Task: estimate the TM result for Au7Ag2In2 [C2/m] (remark: doubtful: it includes the strain energy of another functional's geometry).
Answer: enthalpy of formation -0.03 eV/atom

Task: estimate the MEAM (force field) result for VPd5 [Cmmm] (-2.4% biaxial strain in the (100) plane).
Answer: volume per atom 14.4 Å3/atom

Q: What does HSE06+D3 give for C10H9N3 [P-1] (at 2 GPa)?
A: The theoretical energy band gap is 3.46 eV.

Task: estimate the PBEsol result for MgZn6Te7 [R3m] (+2.25% biaxial strain in the (11-20) plane, other dimensions held).
Answer: electron effective mass 0.08 mₑ